First-principles data

| Formula | Method | Remark | Reaction energy for dissociation at 0 K [eV] |
|---|---|---|---|
| gas-phase dissociation Pt(O2CH)2⁻ (rearranged) → Pt(O2CH) + O2CH⁻ | ωB97M-V//ωB97X-D3(BJ) | not checked against measurements | 3.06 |